The (110) facet of ordered TiGa₀.₅Al₀.₅ (space group Pmmm, no. 47) (9.2 Å film) was studied in PET-OMat-S (machine-learned potential), where its surface energy γ equals 1.52 J/m2.
The (101) surface of CsFe2As2 (space group I4/mmm) (7.2 Å film) was studied in PBEsol, where its surface energy γ equals 0.89 J/m2.
The (101̄0) facet of Ti₂Ga (space group P6₃/mmc, no. 194) (15.5 Å film) was studied in rVV10 (remark: doubtful: it includes the strain energy of another functional's geometry), where its surface energy γ equals 2.23 J/m2.
Within WC, the (0001) facet of InCu₃O₂ (space group R3̄m, no. 166) (13.0 Å film) (remark: doubtful: it includes the strain energy of another functional's geometry) is found to have a surface energy γ of 0.19 J/m2.
Within r2SCAN, the (101) facet of CuAl2-type CrSb₂ (4.3 Å film) (remark: doubtful: it includes the strain energy of another functional's geometry) is found to have a surface energy γ of 0.18 J/m2.
The (11-20) surface of InAlNSb (space group R3m) (5.9 Å film) was studied in PET-OMAD-S (machine-learned potential), where its surface energy γ equals 0.50 J/m2.
The (112̄0) facet of VN (space group P6₃mc, no. 186) (5.9 Å film) was studied in PBE (remark: doubtful: it includes the strain energy of another functional's geometry), where its surface energy γ equals 1.46 J/m2.
Within MACE-MPA-0 (machine-learned potential), the (001) facet of cubic NiP₂ (space group Pa3̄, no. 205) (5.4 Å film) is found to have a surface energy γ of 0.86 J/m2.
The (110) facet of ordered PbS₀.₅Se₀.₅ (space group P4/mmm, no. 123) (12.0 Å film) was studied in PW91 (remark: doubtful: it includes the strain energy of another functional's geometry), where its surface energy γ equals 0.15 J/m2.
The (110) surface of CuSe2 (space group Pnnm) (7.9 Å film) was studied in PBE+D3(BJ) (remark: doubtful: it includes the strain energy of another functional's geometry), where its surface energy γ equals 0.82 J/m2.
Within LDA, the (100) facet of orthorhombic RuB₂ (7.1 Å film) (remark: doubtful: it includes the strain energy of another functional's geometry) is found to have a surface energy γ of 3.44 J/m2.
The (110) facet of ordered Mg₀.₇₅Zn₀.₂₅O (space group P4/mmm, no. 123) (6.4 Å film) was studied in PET-OMAD-S+D3(BJ) (machine-learned potential), where its surface energy γ equals 1.38 J/m2.
The (110) surface of zinc-blende CdSe (space group F-43m) (8.7 Å film) was studied in bond-order (force field), where its surface energy γ equals 0.75 J/m2.
Within optB88-vdW, the (11-20) surface of wurtzite GaP (space group P63mc) (15.3 Å film) (remark: doubtful: it includes the strain energy of another functional's geometry) is found to have a surface energy γ of 0.85 J/m2. In experiments on GaP (F-43m), the surface energy is 0.94 J/m² ((110) face, fracture energy, fracture experiments).
The (001) facet of clinopyroxene MgGeO₃ (space group C2/c, no. 15) (7.6 Å film) was studied in PET-MAD-S 1.6 (machine-learned potential), where its surface energy γ equals 1.47 J/m2.
Within PW91, the (100) facet of LiAl₃ (space group I4/mmm, no. 139) (10.1 Å film) (remark: doubtful: it includes the strain energy of another functional's geometry) is found to have a surface energy γ of 0.85 J/m2.
The (100) surface of PdSn (space group Pnma) (12.2 Å film) was studied in PBEsol, where its surface energy γ equals 1.39 J/m2.
The (11-20) surface of Ga5PAs4 (space group R3m) (8.1 Å film) was studied in LDA (remark: doubtful: it includes the strain energy of another functional's geometry), where its surface energy γ equals 0.80 J/m2.
Within PBEsol, the (100) facet of RuPdGe₂ (space group P2₁, no. 4) (14.7 Å film) (remark: doubtful: it includes the strain energy of another functional's geometry) is found to have a surface energy γ of 1.23 J/m2.
The (112̄0) facet of MgReN₂ (space group P6₃/mmc, no. 194) (4.3 Å film) was studied in MACE-MPA-0 (machine-learned potential), where its surface energy γ equals 1.27 J/m2.
Within MACE-MPA-0 (machine-learned potential), the (110) surface of Be2MnCo (space group Fm-3m) (3.7 Å film) is found to have a surface energy γ of 2.07 J/m2.
The (0001) facet of MoRu₃ (space group P6₃/mmc, no. 194) (10.7 Å film) was studied in r2SCAN, where its surface energy γ equals 2.54 J/m2.
Within PBE, the (001) surface of WMo2 (space group Fmmm) (13.3 Å film) (remark: doubtful: it includes the strain energy of another functional's geometry) is found to have a surface energy γ of 2.83 J/m2.
The (001) facet of Pb (space group Fm3̄m, no. 225) (14.8 Å film) was studied in PET-MAD-S 1.6 (machine-learned potential), where its surface energy γ equals 0.36 J/m2. As measured, Pb (fcc, Fm-3m) has a mean surface energy of 0.61 J/m² (best value, extrapolated to 0 K).